formula	space group	system	theory	remark	result
monoclinic strontium calcium germanide (SrCa3Ge4)	Cm, monoclinic	+2% [100] uniaxial strain	OFR2	-	density of states within about 0.2 eV of the Fermi energy 0.384 states/eV per atom
hexagonal thallium silver sulfide (TlAgS)	P-6m2, hexagonal	-	MACE-MPA-0 (machine-learned potential)	-	bulk elastic modulus 38 GPa
cubic Na3TeF	Pm-3m, cubic	under 2 GPa	hybrid DFT (HSE06)	-	calculated band-gap energy 3.47 eV
triclinic SnPbSe4O12	P-1, triclinic	-	HSE12s+SOC	-	calculated band-gap energy 3.57 eV
hexagonal chromium(III) nitride (CrN)	P-62m, hexagonal	-	SevenNet-0 (machine-learned potential)	-	softest optical mode frequency at q = 0 (negative if unstable) 80.66 cm^-1
tetragonal intermetallic InGa	P4/mmm, tetragonal	lattice parameters set to InSn values	DFT (r2SCAN)	doubtful	mean magnitude of the group velocity on the Fermi surface 12.86 10⁵ m/s
hexagonal Zr3IrRhNiAl3	P-6, hexagonal	-	PET-OMat-S (machine-learned potential)	-	average volume per atom 16.9 Å3/atom
cubic indium tantalum fluoride (InTaF6)	Fm-3m, cubic	-	DFT (LDA)	-	ΔEf -3.02 eV per atom
Ba4AsSe2I	P2/m	-	GLLB-SC	-	hole eff. mass (directional harmonic avg.) 0.620 m_e
rhombohedral lanthanum lutetium aluminum sulfide (La2LuAlS6)	R3, rhombohedral	-	DFT (r2SCAN)	-	average electron effective mass 0.92 m_e
tetragonal silver scandium lead oxide (AgScPbO4)	I-4, tetragonal	-	hybrid DFT (HSE06)	-	ΔEf -1.43 eV per atom
orthorhombic Cu2HgGeS2Se2	Fmm2, orthorhombic	-	hybrid DFT (HSE06)	-	average electron effective mass 0.11 m_e
monoclinic intermetallic Ag6In	C2/m, monoclinic	-	optB86b-vdW	doubtful: it includes the strain energy of another functional's geometry	ΔEf -0.03 eV per atom
tetragonal BaZn2GeAl	I4mm, tetragonal	-	hybrid DFT (HSE06)	-	average volume per atom 22.3 Å3/atom
orthorhombic platinum iridium silicide (Pt5IrSi3)	Amm2, orthorhombic	-	DFT (PBEsol)	-	softest optical mode frequency at q = 0 (negative if unstable) 47.47 cm^-1
rhombohedral MgZn4SSe4	R3m, rhombohedral	-	DFT (LDA)	-	calculated band-gap energy 1.53 eV